DFT results

According to r2SCAN, CaGeSi in R-3m has a Re εr at 633 nm wavelength of 17 and an imaginary part of the dielectric constant at a wavelength of 633 nm of 15. At the r2SCAN+U level, Y2MgCrO6 in P-1 shows a mean combined spin moment of each Cr atom and the polarization it induces of 2 μ_B. According to HSE06, RbGdW2O8 in C2/c has a calculated band gap of 5.2 eV. At the r2SCAN level, LaVO2(IO3)4·H2O in P21 shows a me* of 15.00 mₑ. According to r2SCAN, Ir4Pt in I4/m has a K0 of 356 GPa. At the r2SCAN level, Y3Au7Al4 in C2/m shows a Re εr at 633 nm wavelength of -6.7 and an imaginary part of the dielectric constant at a wavelength of 633 nm of 17. According to r2SCAN, ScPt2Si3 in C2/m has a reflectivity (450 nm) of 46 %, a reflectivity (550 nm) of 46 %, a reflectivity (633 nm) of 45 % and a reflectivity (650 nm) of 44 %. According to r2SCAN+rVV10, Tl2Pb2InBr7 in Imm2 has a magnitude of the In quadrupole coupling constant of 49.1 MHz and a highest In NQR frequency of 8.01 MHz. At the r2SCAN level, LuPaO4 in P4/mmm shows a conduction-band effective mass parallel to the ab plane of 1.7 mₑ and an effective mass of electrons along the crystallographic c axis of 1.3 mₑ. According to r2SCAN+rVV10, CaAl4Se7 in Pmn21 has an energy separation between the two highest valence bands of 0.00 eV. According to r2SCAN, Ti4CO in I41md has a number of 3d electrons per titanium atom in filled states of 2.8, a barycentre of the filled part of the Ti 3d band referenced to the Fermi energy of -1.95 eV, a number of 2p electrons per carbon atom in filled states of 3.4, a barycentre of the filled part of the C 2p band referenced to the Fermi energy of -3.86 eV, a number of 2p electrons per oxygen atom in filled states of 4.9 and a barycentre of the filled part of the O 2p band referenced to the Fermi energy of -7.70 eV. According to r2SCAN, CdC7H2O6·3H2O in P1 has an EFG Vzz (Cd) of -4.21 ×10²¹ V/m² and a cadmium electric field gradient (EFG) asymmetry parameter of 0.98. According to HSE06, C3H8N2S2 in P21/c has a calculated band gap of 3.8 eV. According to r2SCAN, ZnAlCrS4 in Imma has a me* of 0.78 mₑ. According to r2SCAN, CaY2Zn in P4/mmm has a bare conduction-electron plasma energy Ep of 1.48 eV, an energy of the lowest plasmon mode of 11.28 eV, a plasmonic FOM (−Re ε/Im ε) at 633 nm of 0.43, a total solar absorptance of an opaque surface of 41 %, a T_vis of a 10 nm film of 34 % and a bandwidth of hyperbolic dispersion of 0.00 eV. According to r2SCAN+rVV10, MgIn2Bi2 in Cm has a DOS at the Fermi level of 0.24 per eV per atom. According to r2SCAN+rVV10, KPuSn2Cl8 in P-1 has a magnetization of 0.16 T. At the r2SCAN+rVV10 level, the 121Sb Mössbauer spectrum of Sb2Se in Cmm2 shows a site-averaged isomer shift δIS (rel. to InSb) of -3.63 mm/s. According to r2SCAN, La8CoRuPd2 in P2/m has a number of 4d electrons per ruthenium atom in filled states of 7.4, a barycentre of the filled part of the Ru 4d band referenced to the Fermi energy of -2.33 eV, a number of 4d electrons per palladium atom in filled states of 9.2 and a barycentre of the filled part of the Pd 4d band referenced to the Fermi energy of -3.83 eV. According to r2SCAN+rVV10, C2H3CuN4 in P21/c has an elastic modulus c44 of 28.4 GPa, an elastic modulus c55 of 4.5 GPa, an elastic modulus c66 of 9.3 GPa, an elastic modulus c15 of 1.9 GPa, an elastic modulus c25 of -2.4 GPa and an elastic modulus c35 of -9.0 GPa. According to r2SCAN, La2FeGe2 in C2/m has a K0 of 66 GPa. According to r2SCAN, Zr5NbRh4 in P4/mmm has an unscreened plasma frequency of 4.43 eV, a root-mean-square Fermi velocity of 4.13 ×10⁵ m/s, a ρ0λ product of 11.0 ×10⁻¹⁶ Ω m², a smallest principal plasma frequency of 2.51 eV, a ħω_p (max) of 5.12 eV and a resistivity × MFP along the best axis of 8.29 ×10⁻¹⁶ Ω m². According to GW (G₀W₀@r2SCAN), BaZr(BO3)2 in R-3c has a calculated band gap of 7.2 eV. At the r2SCAN shifted to the HSE06 gap with spin–orbit coupling level, orthorhombic trithallium lead pentabromide shows a photon energy hν at the 1 per micron onset of direct absorption of 3.13 eV, a calculated E_onset − Eg of 0.03 eV, a photon energy hν at the 10 per micron onset of direct absorption of 3.31 eV, a direct absorption coefficient at 589 nm of 0.00 per μm and an ideal solar cell efficiency for a 0.5 μm thick absorber with direct absorption only of 3.2 %.